First-principles data

With DFT (PBEsol), we obtain for Al4GeO8 (C2/m, #12) a volume of 10 Å³/atom.

Calculations on Pt3NiSi4 (Pmc2_1, #26) with DFT (PBEsol) yield a volume of 14 Å³/atom.

With MACE-MPA-0 (machine-learned potential), we obtain for Sc3CuS3TeSe (P-6, #174) a volume of 31 Å³/atom.

With DFT (PBEsol), we obtain for FeCoNi (P3m1, #156) a volume of 11 Å³/atom.

With PBE+D3(BJ), we obtain for PdPtAsI (R3m) a volume of 21 Å³/atom.

With DFT (LDA), we obtain for ordered InAs0.25Sb0.75 (Amm2, #38) a volume of 32 Å³/atom.

With PET-OMat-S (machine-learned potential), we obtain for InSbTe3 (Cc, #9) a volume of 39 Å³/atom.

Calculations on SnPbZr6O8F12 (F-43m, #216) with SevenNet-0 (machine-learned potential) yield a volume of 12 Å³/atom.